Calculated properties

According to HSE06-D3(BJ)//r²SCAN+rVV10, the reaction Mg* + 2 F* + Hdmae(g) → Mg vacancy + MgF(dmae)(g) + HF(g) (dmae = 2-dimethylaminoethoxide) at a top Mg atom (originally bonded to 5 F) on (110) facet of MgF$_2$ (1.58 nm² supercell) (remark: r2SCAN+rVV10 missed its lab check on which materials etch) has an overall reaction energy per atom removed of 5.75 eV.
At the RPBE//r²SCAN+rVV10 level, the reaction Zr* + 4 F* + H2(g) → Zr vacancy + ZrHF3(g) + HF(g) at a top Zr atom (originally bonded to 6 F) on amorphous-phase ZrF$_4$ (1.39 nm² supercell) (remark: r2SCAN+rVV10 missed its lab check on which materials etch; one site of one small amorphous model) shows an overall reaction energy per atom removed of 3.44 eV.